[DFT-r2SCAN] barium silver sulfide BaAg2S2 [#164]: calculated band gap = 1.28 eV
[DFT-PBE] Ru-Pt-Ag compound Ru5Pt3Ag2 [#65], [100] axis strained by +3%, remaining dimensions unchanged: calculated band gap = 0.00 eV
[WC] CdHgSSe [#156], under biaxial strain of -3% in the (0001) plane: calculated band gap = 0.00 eV
[PBE0] ScGe2SbTe5 [#156]: calculated band gap = 1.26 eV
[DFT-HSE06] Cd2Zn2S3Se [#6]: calculated band gap = 1.95 eV
[DFT-PBE] Pd-Au compound PdAu [#166], under biaxial strain of -1% in the (0001) plane: calculated band gap = 0.00 eV
[WC] Ru-Ir-Ni compound RuIrNi [#107]: calculated band gap = 0.00 eV
[DFT-PBE] spinel Ga2ZnO4: calculated band gap = 2.29 eV
[DFT-PBE] gallium aluminum antimonide Ga2AlSb3 [#44], -1% axial strain in the [100] direction: calculated band gap = 0.52 eV
[DFT-HSE06] ordered Sc0.75Ga0.25N [#47]: calculated band gap = 1.56 eV
[PBE+D3] lithium silver boride LiAgB2 [#187], at 6 gigapascals: calculated band gap = 0.00 eV
[HSE06@PBE] trigonal Se [#152]: calculated band gap = 1.70 eV; vs experiment: band gap 1.87 eV (trigonal)
[DFT-PBEsol] tin copper oxide Sn5Cu3O8 [#99], under biaxial strain of -1.5% in the (001) plane: calculated band gap = 0.00 eV
[DFT-PBEsol] Ni-Ag-Cu compound NiAgCu2 [#123]: calculated band gap = 0.00 eV
[HSE06@PBE] ordered GaTe0.25Se0.75 [#156], at 2 gigapascals: calculated band gap = 0.99 eV
[PBEsol0] indium arsenide InAs, under biaxial strain of -1% in the (001) plane: calculated band gap = 0.34 eV; vs experiment: unstrained InAs (sphalerite, F-43m): band gap 0.36 eV (at Γ)
[B3LYP] ordered Sn0.0625Si0.4375Ge0.5 [#115], +1.5% shear deformation between [001] and [100]: calculated band gap = 1.45 eV
[HSE06+D3(BJ)-ATM] hexagonal BaTiO3 [#194], +2% axial strain in the [1-100] direction: calculated band gap = 3.21 eV; vs experiment: BaTiO3 (P4mm): band gap 3.3 eV (n-type)
[r2SCAN0] Mg2HgSTe2 [P3m1]: calculated band gap = 2.37 eV
[rev-vdW-DF2] lanthanum lutetium tantalum oxide LaLuTa2O8 [#5], under biaxial strain of +2% in the (001) plane: calculated band gap = 4.08 eV
[DFT-PBEsol] Ti2N2O [#36], with the lattice vectors of Ge2N2O: calculated band gap = 2.07 eV
[DFT-r2SCAN] ruthenium niobium oxide RuNbO4 [#65], +1.5% shear deformation between [001] and [010]: calculated band gap = 0.00 eV
[rVV10] Na2Bi2S3Se [#44]: calculated band gap = 0.77 eV
[DFT-HSE06] sodium silver bismuth sulfide Na2AgBi3S6 [#12], under biaxial strain of +0.5% in the (001) plane (remark: doubtful: the step to a band edge, which was taken from another method's bands, may not hold here): calculated band gap = 1.58 eV